formula, space group, method, remark, ω_max(Γ) [cm^-1]
Ge2 N4 Sn1, P2_1/m, MACE-MPA-0+D3(BJ) (machine-learned potential), without LO-TO splitting, 798
InGaSSe, Cm, PET-MAD-S 1.6+D3(BJ) (machine-learned potential), without LO-TO splitting, 337